First-principles data

1. a-InGaZnO4 cooled at a rate of 3 × 10¹² K/s, Ga atom (bonded to 4 O; 2.98 Å from the defect) at an O vacancy holding one H (charge -1; as H on metal; the missing O was bonded to 2 In, 1 Ga and 1 Zn; nearest metals In at 1.3 Å, In at 2.1 Å, Ga at 2.3 Å, Zn at 2.7 Å and Ga at 3.4 Å): LAK on r2SCAN geometries (remark: such values missed their lab check; a learned potential made the glass; metals trap two of the electrons, and in HSE06 such forms are almost never as stable as charge +1) quadrupole coupling C_Q of ⁷¹Ga -22.1 MHz
2. α-cristobalite SiO2(101) surface with 4.9 single silanol groups per nm², O atom (bonded to W) of intact adsorbed WOF4, surface concentration Γ = 0.61 nm⁻²: PBEsol ΔSCF on r2SCAN+rVV10 geometries (remark: not checked against measurements) core-level O 1s binding-energy shift (relative to O bonded to W in gaseous WOF4) -1.48 eV